Calculated properties

| Crystal | Symmetry | System | Theory | Result |
|---|---|---|---|---|
| trigonal Sr₃Ta₂TiO₉ | P3̄m1 | -2.4% strain applied along the [112̄0] axis | r2SCAN meta-GGA | computed energy band gap 0.00 eV |
| SrZrTeO6 | P312 | at 3 GPa | DFT (PBEsol) | V/N 14.3 Å³ per atom |